DFT-LDA run on Y2ScHf3Ir6 (Immm) (remark: doubtful: it includes the strain energy of another functional's geometry) finished: energy of mixing from ScHfIr2 and YHfIr2 in the I4/mmm structure = 3.424 meV/atom